DFT results

## C6H10Cl4N4Sn [P-1]
r2SCAN+D3(BJ) results
volume: 13 Å³ per atom